We ran DFT-r2SCAN on Sc8AlC4 (I4/m, no. 87) and found that its average Bader charge of Sc is 1.46 e, its average Bader charge of Al is -2.06 e and its average Bader charge of C is -2.41 e.